Formula & Symmetry & System & Functional & Result \\
\hline
monoclinic Cd$_{3}$Mg$_{2}$O$_{6}$Zn & No. 12 & - & HSEsol & calculated bandgap energy 1.96 eV \\
tetragonal AlCoRuTa(110) surface & No. 99 & slab thickness = 8.8 Å & PBE & nearest-neighbor distance averaged over all atoms 2.540 Å; slab thickness between the outermost nuclei 6.809 Å; shortest interatomic distance 2.443 Å \\